Simulation summary

- low-density a-InGaZnO4 model with ρ = 5.53 g·cm⁻³, O atom (bonded to 2 In and 1 Zn at 1.86 to 2.12 Å), pristine structure from quench run 3: r2SCAN with semicore states (remark: such values missed their lab check; a learned potential made the glass) nuclear quadrupole coupling constant C_Q of ¹⁷O 4.20 MHz